Computed values

Within B3LYP-D4/C-PCM with no outer waters, [Cu(H2O)6]2+ (solvent: water) (doublet state, octahedral geometry) is found to have a highest ν_harm of 3841 cm^-1.